| compound | space group | system | measured | method | remark | isotropic aggregate V_P [km s⁻¹] | polycrystalline shear wave velocity [km s⁻¹] | Debye temperature Θ_D from the average sound velocity [K] |
|---|---|---|---|---|---|---|---|---|
| PbTe2 | Pa-3 | - | - | SG4 | - | 2.309 | 0.665 | 67.96 |
| Zn2SiSe4 | Fd-3m | - | - | PET-OMat-S (machine-learned potential) | - | 4.196 | 2.077 | 248.4 |
| K2PdS2 | Pbam | - | - | DFT-r2SCAN | - | 4.230 | 2.287 | 261.9 |
| Zn3CuS4 | P-43m | - | - | SevenNet-0 (machine-learned potential) | - | 5.154 | 2.503 | 309.5 |
| LaMnTiGe2 | I-4m2 | - | - | DFT-r2SCAN | doubtful | 4.898 | 2.820 | 342.6 |
| Cr3Pt | Pm-3m | - | - | SevenNet-l3i5 (machine-learned potential) | - | 5.682 | 2.630 | 376.2 |
| Fr2AgCl6 | Fm-3m | - | - | PET-MAD-S 1.6 (machine-learned potential) | - | 2.769 | 1.264 | 136.3 |
| Mn2Ir4InAl | P4/mmm | - | - | DFT-PBEsol | - | 4.846 | 2.400 | 330.8 |
| Cd3SbBr3 | Pm-3m | - | - | PET-OMat-S (machine-learned potential) | - | 3.195 | 1.717 | 184.0 |
| Al2Ti2O7 | Fd-3m | - | - | rigid-ion Morse (force field) | - | 9.097 | 4.724 | 730.4 |
| WMn2AlB4 | Pmmm | on the lattice of CrMn2AlB4 | - | DFT-r2SCAN | - | 8.460 | 4.905 | 800.8 |
| ScNiSb | F-43m | on the lattice of LuNiSb | - | SevenNet-0 (machine-learned potential) | - | 4.272 | 2.071 | 253.0 |
| ZrFeCoGa | F-43m | - | - | DFT-r2SCAN | - | 6.276 | 3.605 | 501.1 |
| HfCu4Cd | F-43m | - | - | MACE-MPA-0 (machine-learned potential) | - | 4.332 | 2.254 | 308.1 |
| Cs2HgF6 | Fm-3m | - | - | PET-MAD-S 1.6 (machine-learned potential) | - | 2.400 | 1.399 | 167.7 |
| Ba3GeO | Pm-3m | in the Ba3SnO lattice | - | MACE-MPA-0 (machine-learned potential) | - | 3.254 | 1.893 | 194.6 |
| CoPt7 | Fm-3m | - | - | MEAM (force field) | - | 4.244 | 1.865 | 255.8 |
| gallium monophosphide | Pa-3 | in the GaAs lattice | unstrained GaP (F-43m): longitudinal speed of sound 6.32 km/s (298 K), transverse speed of sound 3.75 km/s; unstrained GaP (zincblende, F-43m): Debye temperature 450 K (0 K) | DFT-PBEsol | - | 5.127 | 3.401 | 402.8 |
| Pu4BiN3 | Pm-3m | - | - | PET-OMat-S (machine-learned potential) | - | 3.616 | 2.095 | 253.4 |
| In2Ga2AlSb5 | C222_1 | - | - | PET-OMat-S+D3(BJ) (machine-learned potential) | - | 3.808 | 2.085 | 219.8 |
| columbium | - | - | longitudinal speed of sound 4900 m/s, or 4.9 km/s (bcc), transverse speed of sound 2100 m/s (bcc), Debye temperature 275 K (bcc, calorimetric, approximate) | PET-MAD-S 1.6 (machine-learned potential) | - | 3.720 | 0.964 | 124.4 |
| BaCa3O4 | Pm-3m | in the SrCa3O4 lattice | - | SevenNet-l3i5 (machine-learned potential) | - | 6.843 | 3.752 | 503.4 |
| MnFePd3Ni3 | C2/m | - | - | DFT-r2SCAN | - | 5.551 | 2.994 | 424.2 |
| Ag2HfSeO6 | Fm-3m | - | - | PET-OMat-S+D3(BJ) (machine-learned potential) | - | 5.972 | 3.162 | 465.1 |
| Cr7Ni | Im-3m | - | - | PET-OMat-S (machine-learned potential) | - | 6.760 | 3.637 | 535.8 |
| W4PdGaS8 | F-43m | - | - | GFN1-xTB (tight binding) | - | 4.246 | 1.335 | 169.4 |
| NbCo2 | C2/m | - | NbCo2 (MgCu2 type, Fd-3m): Debye temperature 495 K (calorimetric, extrapolated to 0 K) | DFT-PBEsol | - | 6.271 | 3.203 | 462.3 |
| antifluorite dimagnesium silicide | - | - | Debye temperature 450 K | DFT-PBEsol | - | 7.666 | 4.796 | 569.3 |
| ZrTl6 | Fm-3m | - | - | PET-MAD-S 1.6 (machine-learned potential) | - | 2.599 | 1.397 | 153.5 |
| cubic perovskite sodium metatantalate | - | - | - | PET-OMat-S (machine-learned potential) | - | 7.144 | 4.058 | 577.2 |
| VMnFeAl | F-43m | - | - | MACE-MPA-0 (machine-learned potential) | - | 6.939 | 3.826 | 555.9 |
| Fe2Sn | P-3m1 | - | - | DFT-r2SCAN | - | 4.495 | 2.184 | 296.2 |